DFT results

When Nb2Ca4O9 (space group P21/c) is calculated with DFT-HSE06, the computed energy band gap is 5.0 eV.